First-principles data

SiH3Me adsorbed on hydroxylated α-Al2O3(0001), with 15.3 bridging OH per nm² (coverage 0.73 per nm², intact) was studied in RPBE-D3//r2SCAN+rVV10 (remark: not checked against measurements), where its adsorption energy E_ads (negative = exothermic) equals -0.42 eV.
Within r2SCAN+rVV10, pyridine adsorbed on bare rutile TiO2(110) (coverage 0.87 per nm², intact) (remark: depends on the slab's thickness) is found to have an adsorption energy E_ads (negative = exothermic) of -1.52 eV.
Within RPBE-D3//r2SCAN+rVV10, B2H6 on amorphous SiO2 with 4.1 Si-CH3 groups/nm² (coverage 0.69 per nm², intact) (remark: not checked against measurements; one small patch, and a learned potential made the glass) is found to have an adsorption energy E_ads (negative = exothermic) of -0.36 eV.
Within RPBE-D3//r2SCAN+rVV10, HfF4 adsorbed on Si(100)-(2×1), with one Cl on each dimer atom (coverage 0.85 per nm², intact) (remark: not checked against measurements; at best metastable, as a reacted form is lower in r2SCAN+rVV10) is found to have an adsorption energy E_ads (negative = exothermic) of -0.09 eV.
MoCl5 adsorbed on Mo(110) with an Zn precoverage of 14.3 nm⁻² (1.12 nm² cell) was studied in rev-vdW-DF2 (remark: this method missed its lab check on clean surfaces), where its E_ads (negative if bound) equals -2.75 eV.
EtOH adsorbed on β-Si3N4(0001) with 6.0 NH2 and 6.0 NH per nm² (coverage 0.67 per nm², intact) was studied in rev-vdW-DF2//r2SCAN+rVV10 (remark: not checked against measurements), where its adsorption energy E_ads (negative = exothermic) equals -0.52 eV.
CH2NH adsorbed on Al-terminated theta-CuAl2(001) was studied in rev-vdW-DF2 (remark: this method missed its lab check), where its E_ads (negative if bound) equals -2.54 eV and its ΔEf (vs. CH4(g), NH3(g), H2(g)) equals -0.13 eV.
Within rev-vdW-DF2//r2SCAN+rVV10, NH3 on a Ge(100)-(2×1) slab whose dimer atoms each carry one Cl (coverage 0.78 per nm², intact) (remark: not checked against measurements) is found to have an adsorption energy E_ads (negative = exothermic) of -0.41 eV.
MeOH adsorbed on TiN(111), with a full layer of NH in the places of the next N (coverage 1.08 per nm², intact) was studied in vdW-DF2 (remark: not checked against measurements; an idealized termination), where its adsorption energy E_ads (negative = exothermic) equals -0.31 eV.
Within vdW-DF2, SiMe2(NMe2)2 adsorbed on bare Rh(111) (coverage 1.01 per nm², intact) (remark: the same calculation in r2SCAN+rVV10 missed its lab check) is found to have an adsorption energy E_ads (negative = exothermic) of -0.99 eV.
EtI adsorbed on Co(0001), with a full layer of H in fcc hollows (coverage 1.19 per nm², intact) was studied in rev-vdW-DF2 (remark: not checked against measurements), where its adsorption energy E_ads (negative = exothermic) equals -0.38 eV.
EtI adsorbed on diamond(100)-(2×1), with one H on each dimer atom (coverage 0.99 per nm², intact) was studied in rev-vdW-DF2//r2SCAN+rVV10 (remark: not checked against measurements), where its adsorption energy E_ads (negative = exothermic) equals -0.31 eV.
(2,4-dimethylpentadienyl)(ethylcyclopentadienyl)ruthenium adsorbed on hydroxylated monoclinic HfO2(-111), with 2.3 terminal OH and 2.3 bridging OH per nm² (coverage 0.76 per nm², intact) was studied in HSE06-D3//r2SCAN+rVV10 (remark: not checked against measurements), where its adsorption energy E_ads (negative = exothermic) equals -1.39 eV.
N2(ads) on CoSi2(111) with Si termination was studied in rev-vdW-DF2 (remark: this method missed its lab check), where its E_ads (negative if bound) equals -0.09 eV and its reaction energy of formation from gaseous NH3 and gaseous H2 equals 1.59 eV.
Al(CH3CH(CH2)CH3)F2(ads) on gamma-TiAl(110) (Al-terminated) was studied in rev-vdW-DF2 (remark: this method missed its lab check), where its E_ads (negative if bound) equals -2.04 eV and its energy of formation from Al(s), CH4(g), HF(g) and H2(g) equals -2.16 eV.
CH2C(OH)CHCO adsorbed on Pt(111) was studied in rev-vdW-DF2 (remark: this method missed its lab check), where its E_ads (negative if bound) equals -2.92 eV and its ΔEf (vs. CH4(g), H2O(g), H2(g)) equals 4.10 eV.
Within r2SCAN+rVV10//rev-vdW-DF2, SiH3OCH3(ads) on NbSi2(10-12) with Si termination (remark: the same calculation in rev-vdW-DF2 missed its lab check; some starts fell apart, so it may be short-lived) is found to have an E_ads (negative if bound) of -1.27 eV and a formation energy referenced to gas-phase CH4, H2O, SiH4 and H2 of -0.71 eV.
Within r2SCAN+rVV10, AlCl3 adsorbed on hydroxylated wurtzite ZnO(10-10), with 3.0 terminal OH, 3.0 bridging OH and 3.0 H2O per nm² (coverage 0.75 per nm², intact) (remark: not checked against measurements; counts from the monomer, though the vapour can be largely dimers; a bond of the surface opens) is found to have an adsorption energy E_ads (negative = exothermic) of -2.71 eV.
Within r2SCAN+rVV10, atomic F adsorbed on fluorinated monoclinic ZrO2(001), with 7.5 bridging F per nm² (coverage 0.93 per nm²) (remark: not checked against measurements) is found to have an adsorption energy E_ads (negative = exothermic) of -2.18 eV and an adsorption energy referenced to half a gas-phase F2 molecule of -1.32 eV.
Within r2SCAN+rVV10, NH3 adsorbed on H-terminated 4H-SiC(0001), with one H on each top Si atom (coverage 1.02 per nm², intact) (remark: not checked against measurements) is found to have an adsorption energy E_ads (negative = exothermic) of -0.10 eV.
adsorbed CF2O on Ir(111) was studied in r2SCAN+rVV10//rev-vdW-DF2 (remark: the same calculation in rev-vdW-DF2 missed its lab check), where its E_ads (negative if bound) equals -0.77 eV and its formation energy referenced to gas-phase H2O, CH4, HF and H2 equals 2.23 eV.
Within rev-vdW-DF2//r2SCAN+rVV10, SiH(NMe2)3 adsorbed on bare amorphous InGaZnO4 (coverage 0.86 per nm², intact) (remark: not checked against measurements; one small patch, and a learned potential made the glass; at best metastable, as a reacted form is lower in r2SCAN+rVV10; a bond of the surface opens) is found to have an adsorption energy E_ads (negative = exothermic) of -2.34 eV.
Within r2SCAN+rVV10, aniline adsorbed on bare θ-TaN(0001), ending in Ta (coverage 1.12 per nm², intact) (remark: this method missed its lab check; the surface is metastable, as it has a lower form) is found to have an adsorption energy E_ads (negative = exothermic) of -4.64 eV.
PF3(ads) on NiSi2(111) with Si termination was studied in RPBE//rev-vdW-DF2 (remark: the same calculation in rev-vdW-DF2 missed its lab check), where its E_ads (negative if bound) equals 0.14 eV and its ΔEf (vs. HF(g), PH3(g), H2(g)) equals -0.87 eV.